We ran PBEsol on Ca2ZrBiO6 (P21/c) and found that its formation energy is -2.64 eV per atom. When NdCo3Ga2 (P6/mmm) is calculated with PBE, the formation energy is -0.33 eV per atom. When ScAuAl (P-62m) is calculated with r2SCAN+SOC (remark: doubtful: it includes the strain energy of another functional's geometry), the formation energy is -0.88 eV per atom. We ran PET-MAD-S 1.6 (machine-learned potential) on ordered HfTe0.25Se0.75 (Cc) (Cc ordered phase, 38% dissimilar pairs) and found that its formation energy is -1.10 eV per atom.